First-principles data

Task: estimate the r²SCAN result for a neutral nitrogen monovacancy in N1 Ta1 Ti1 (P3m1, No. 156).
Answer: net magnetic moment of the vacancy supercell relative to the pristine supercell 0.00 μB

Task: estimate the r²SCAN result for a neutral zinc monovacancy in B2 AuZn.
Answer: net magnetic moment of the vacancy supercell relative to the pristine supercell 0.00 μB

Q: What does r²SCAN+rVV10 give for a neutral Te vacancy in Ag3BiTe4 (C2/m)?
A: The net magnetic moment of the vacancy supercell relative to the pristine supercell is 0.00 μB.

Q: What does r²SCAN give for a neutral indium monovacancy in In1 Na1 Sn2 (P2_12_12_1, No. 19)?
A: The net magnetic moment of the vacancy supercell relative to the pristine supercell is 0.31 μB.

Task: estimate the r²SCAN+U result for a neutral O vacancy in Sr2VO3 (P-3m1).
Answer: net magnetic moment of the vacancy supercell relative to the pristine supercell 0.00 μB

Task: estimate the r²SCAN result for a neutral nitrogen monovacancy in La2 N3 W1 (C2/m, No. 12).
Answer: net magnetic moment of the vacancy supercell relative to the pristine supercell 0.81 μB

Task: estimate the r²SCAN result for a neutral selenium monovacancy in K2 Se3 Te1 (P2_1/c, No. 14).
Answer: net magnetic moment of the vacancy supercell relative to the pristine supercell 0.00 μB

Q: What does r²SCAN+rVV10 give for a neutral Se vacancy in Ag2HgSnSeS3 (P1)?
A: The net magnetic moment of the vacancy supercell relative to the pristine supercell is 0.00 μB.

Task: estimate the HSE06 result for a neutral Se vacancy in Mg2HgSe3 (Cc).
Answer: net magnetic moment of the vacancy supercell relative to the pristine supercell 0.00 μB

Task: estimate the r²SCAN result for a neutral zinc monovacancy in cubic spinel zinc gallium oxide.
Answer: net magnetic moment of the vacancy supercell relative to the pristine supercell 2 μB

Task: estimate the r²SCAN result for a neutral iron monovacancy in Al16 Fe3 Y4 (Pm, No. 6).
Answer: net magnetic moment of the vacancy supercell relative to the pristine supercell 2.07 μB

Task: estimate the r²SCAN+rVV10 result for a neutral nitrogen monovacancy in Li2 N2 Sn1 (P-3m1, No. 164).
Answer: net magnetic moment of the vacancy supercell relative to the pristine supercell 1 μB

Q: What does r²SCAN give for a neutral N vacancy in La3AuN (Pnma)?
A: The net magnetic moment of the vacancy supercell relative to the pristine supercell is 0.00 μB.

Task: estimate the r²SCAN result for a neutral selenium monovacancy in Dy4 Se7 (Pc, No. 7) (remark: 4f moments left out).
Answer: net magnetic moment of the vacancy supercell relative to the pristine supercell 0.00 μB

Q: What does r²SCAN give for a neutral tantalum monovacancy in Ge4 Sc2 Ta3 (P2_1/c, No. 14)?
A: The net magnetic moment of the vacancy supercell relative to the pristine supercell is 0.00 μB.

Q: What does r²SCAN give for a neutral carbon monovacancy in C2 Sc1 Ta1 (R-3m, No. 166)?
A: The net magnetic moment of the vacancy supercell relative to the pristine supercell is 0.00 μB.